Calculated properties

The (10-10) facet of hexagonal Mo2NZn [P63/mmc] was studied in PBEsol, where its surface energy equals 1.98 J/m2. CuMg(OH)3 [P212121] was studied in r²SCAN+U+rVV10, where its calculated E_gap equals 2.66 eV. MnAuHg [I4mm] was studied in r2SCAN, where its magnetic moment equals 1.49 Bohr magnetons per atom. Within r2SCAN, tetragonal As6Ca5Mg4O24 [I4122] is found to have a bulk elastic modulus of 105 GPa. Within r2SCAN, the (0001) surface of Sr3Si2C12 [P-6m2] (remark: on the Sr side of (0001), nearest to Sr) is found to have a ΔE‡_diss from H2(g) (r²SCAN) of 0.23 eV and a r2SCAN TS energy for H2 dissociation relative to the gas-phase molecule and clean surface of 0.23 eV. Within r²SCAN+rVV10, orthorhombic Ba7BiRh2 [Cmc21] is found to have a ΔHf of -0.40 eV atom⁻¹. Zr20Sb12N3I [P-31m] was studied in r2SCAN, where its ρ equals 7.65 g/cm³, its cohesive energy of the solid equals 5.41 eV atom⁻¹ and its DOS at EF equals 0.43 per eV per atom. Within r2SCAN, orthorhombic barium tellurate [Pbcn] is found to have a ΔHf of -1.97 eV atom⁻¹. tetragonal AlTi2Zn [P4/mmm] was studied in PBEsol, where its volume equals 15.3 Å³/atom. cubic Ni3Rh [Pm-3m] was studied in r2SCAN, where its ρ equals 10.03 g/cm³, its cohesive energy of the solid equals 4.83 eV atom⁻¹ and its DOS at EF equals 1.116 per eV per atom. Within HSE06, monoclinic CaMo2O7 [P21] is found to have a magnetic moment of 0.00 Bohr magnetons per atom. monoclinic CaGa4O7 [C2/c] was studied in a search for surface states (r²SCAN) (remark: may differ on a face or cut of like energy), where its semilocal-DFT surface bandgap equals 2.86 eV. Na2Si2O5 [Aem2] was studied in r2SCAN, where its magnetic moment equals 0.00 Bohr magnetons per atom. Within r²SCAN+D4, the (001) facet of monoclinic GeSe3Tb [P21/c] is found to have a surface energy of 0.44 J/m2. The (110) facet of tetragonal As4Ga2SiZn [I-42m] was studied in r2SCAN, where its surface energy equals 0.75 J/m2. monoclinic Cd2GeN4Sn [Pc] was studied in r²SCAN+rVV10, where its ΔHf equals -0.05 eV atom⁻¹. The (01-2) surface of Zn2P2S6 [P-1] was studied in r2SCAN, where its surface energy equals 0.12 J/m2. Within r2SCAN, the (102) facet of monoclinic CoFeSi2 [P21] is found to have a surface energy of 2.19 J/m2. Ba2MgPoO6 [Fm-3m] was studied in HSE06, where its calculated E_gap equals 2.02 eV. trigonal B2HfN2O9Sn3Ti2 [P312] was studied in r2SCAN, where its volume equals 16.0 Å³/atom. Within r²SCAN+U, monoclinic Ca6NaO8 [P21/c] is found to have a ΔHf of -2.80 eV atom⁻¹. scheelite scandium vanadate was studied in r²SCAN+rVV10, where its ΔHf equals -3.19 eV atom⁻¹. Within r2SCAN, Fe4Pt4Ge [I4/mmm] is found to have a ΔHf of -0.24 eV atom⁻¹. Na4P2Se6 [C2/m] was studied in HSE06, where its calculated E_gap equals 2.75 eV.